We ran r²SCAN on an O atom (bonded to 1 In, 1 Ga and 1 Zn; to 2 In, 1 Ga and 1 Zn without the defect; 3.84 Å from the defect) at interstitial H (charge +1; as a hydroxyl; nearest metals Ga at 2.4 Å, In at 2.7 Å, Ga at 2.8 Å, Zn at 2.9 Å and Ga at 2.9 Å) in a-InGaZnO4 (low density, 5.53 g/cc) (remark: not checked against measurements; a learned potential made the glass; without the cell's charged background, about 0.2 eV higher per unit of positive charge; with the core hole its sign may differ) and found that its ΔE_B(O 1s, initial state) with respect to the pristine-film O average is 0.19 eV and its change in the atom's initial-state O 1s binding energy on introducing the defect is -0.14 eV.